SnSi₄C₃Ge₂ (Cm) was studied in r2SCAN+rVV10, where its calculated band gap equals 0.0 eV.
Within WC, Hf2WC3 (P-3m1) is found to have a calculated band gap of 0.0 eV.
Au₃Zn (Cmmm) was studied in hybrid DFT (HSE06), where its calculated band gap equals 0.0 eV.
Within DFT (PBEsol), ordered Ba₀.₅Ca₀.₅Mg (C2/m) is found to have a calculated band gap of 0.0 eV.
Within HSE06+D3(BJ), WTa₂S₅Te (Cm) (remark: doubtful) is found to have a calculated band gap of 0.2 eV.
Within M06-SX, PdO2 (P63mc) (+1% biaxial strain in the (0001) plane) is found to have a calculated band gap of 3.0 eV.
Within HSE12s, KAgSe (Cmcm) is found to have a calculated band gap of 2.5 eV.
In₂Al₂PSb₃ (P4̄m2) was studied in hybrid DFT (HSE06), where its calculated band gap equals 1.1 eV.
BaCaMo₄O₈ (Amm2) (ε_[001] = +1.2%, uniaxial) was studied in DFT (LDA), where its calculated band gap equals 0.0 eV.
Ag₂HgBr₂I₂ (P1) was studied in hybrid DFT (HSE06), where its calculated band gap equals 2.4 eV.
Within DFT (PBEsol), BeZnCdTe₃ (Cc) is found to have a calculated band gap of 1.6 eV.
YZn2Ga2 (I4/mmm) (at 3 GPa) was studied in DFT (PBEsol), where its calculated band gap equals 0.0 eV.